Compound & Space group & System & Functional & Remark & Principal ¹⁷O hyperfine value (smallest in size) [MHz] & Principal ¹⁷O hyperfine value (middle in size) [MHz] & Principal ¹⁷O hyperfine value (largest in size) [MHz] & Core-polarization part of the isotropic ¹⁷O hyperfine coupling [MHz] \\
\hline
m-hafnium(IV) oxide & - & Ru on the Hf site (RuHf), charge -1, spin 1/2, about C1 symmetry, nucleus: O with 3 Hf at 2.08 to 2.13 Å, 2.66 Å from the atom with the most spin & HSE & - & -18.8 & -18.8 & -39.1 & 5.11 \\
quartz (silicon(IV) oxide) & P3221, trigonal & Ge on the Si site (GeSi), charge -1, spin 1/2, about C1 symmetry, nucleus: O with 1 Si at 1.59 Å and 1 Ge at 1.88 Å, 1.88 Å from the atom with the most spin, mean of 2 alike & HSE & a lower, rearranged state exists & -104 & -105 & -199 & 24.6 \\